compound & space group & case & theory & remark & result & lab value \\
\hline
Ta$_{2}$V & P4/mmm & - & MACE-MPA-0 (machine-learned potential) & - & shear modulus (VRH average) 37.69 GPa; Young's modulus (Voigt–Reuss–Hill average) 106.0 GPa; C11 255.0 GPa; C12 155.5 GPa; C13 149.4 GPa; C33 270.9 GPa & - \\
TiNbMo (11$\bar{2}$0) surface & P3m1 & 11.2 Å slab & PET-OMAD-S (machine-learned potential) & - & surface formation energy 2.3 J m-2 & - \\
CsRbTeSe & P3m1 & neutral Se-on-Te antisite, 36-atom cell, from the pure elements & r²SCAN & doubtful: it includes the strain energy of another functional's geometry & formation energy E$_{f}$ -0.2 eV & - \\
scheelite-type BaMoO4 & I41/a & - & HSE06 & - & computed bandgap energy 5.7 eV & optical gap 4.47 eV (scheelite, powder, ball-milled 30 min at 850 rpm, crystallite size 27 nm, UV-Vis absorption) \\
TaNi & P6$_{3}$/mmc & palladium dopant on a nickel site, site fraction 1/18 & PET-OMat-S (machine-learned potential) & - & ΔE$_{sub}$ 0.2 eV & - \\
Y$_{2}$NiAs$_{2}$ (11$\bar{2}$0) surface & P6$_{3}$/mmc & 4.0 Å slab & HSE06 & doubtful: it includes the strain energy of another functional's geometry & surface formation energy 1.2 J m-2 & - \\
Sc4GeO8 & C2/m & - & SevenNet-l3i5+D3(BJ) (machine-learned potential) & - & shear modulus (VRH average) 50.86 GPa; Young's modulus (Voigt–Reuss–Hill average) 134.2 GPa; ν$_{H}$ 0.320; isotropic aggregate V$_{P}$ 6.899 km/s; shear sound speed (polycrystalline) 3.551 km/s; elastic Debye temperature θ$_{D}$ 516.5 K & - \\
TiMoC$_{2}$ & R$\bar{3}$m & - & WC & - & density of states within about 0.4 eV of the Fermi energy 0.356 states/eV per atom & - \\
YAu$_{2}$Ga$_{2}$ (100) surface & I4/mmm & 6.0 Å slab & rMS-RPBEl & doubtful: it includes the strain energy of another functional's geometry & surface formation energy 1.2 J m-2 & - \\
LaIrGe$_{2}$Si & I4mm & - & MS0 & doubtful: it includes the strain energy of another functional's geometry & ΔH$_{f}$ -0.7 eV/atom & - \\
ordered Ba$_{0.75}$Sr$_{0.25}$O$_{2}$ & Fmmm & - & r²SCAN & - & ΔH$_{f}$ -2.1 eV/atom & - \\
MgMnPt2 & P4/mmm & Fe substituting for Mn, 1 in 8 & GGA-PBEsol & not the ground state & ΔE$_{sub}$ 0.5 eV & - \\